tetragonal Ti2Sn [I4/mmm] was studied in DFT-r2SCAN, where its lowest optical phonon at the zone centre (negative if imaginary) equals 191.8 cm⁻¹.
Within DFT-PBEsol, chalcopyrite silver indium telluride (under 1.5 GPa pressure) is found to have a lowest optical phonon at the zone centre (negative if imaginary) of 25.00 cm⁻¹.